formula, symmetry, case, theory, electron affinity χ [eV], measured
rutile GeO₂(0 0 1) surface, -, 7.2 Å film, PBE, 6.34, -
CdCl2-type CoCl₂, R-3m, "sheet, 4 layers", PBE+U, 4.52, -
ordered Mg₀.₅Zn₀.₅Te(11-20) surface, P3m1, 4.5 Å film, r²SCAN+rVV10, 2.86, -
BN, Fmm2, "sheet, 3 layers", r²SCAN+rVV10, 1.61, "BN (cubic, F-43m): electron affinity = -0.3 eV"
3C-SiC(1 1 0) surface, F-43m, "15.4 Å film, hydrogen-capped", PBEsol+D3, 3.38, -
SiO₂, -, "(10-10) film, about 7 Å thick", PBEsol, 5.30, -
K₂Pb₂PSb(11-20) surface, P3m1, 6.7 Å film, PBE, 2.92, -
Li₄CaMgSi₂(11-20) surface, R3m, 4.5 Å film, r²SCAN+D4, 2.76, -